DFT results

1. H2CdO2 [#164], under biaxial strain of -0.8% in the (0001) plane: PBE+D3(BJ) (remark: doubtful) minimum first-shell distance around H 0.983 Å, maximum distance from H to its first-shell neighbors 0.983 Å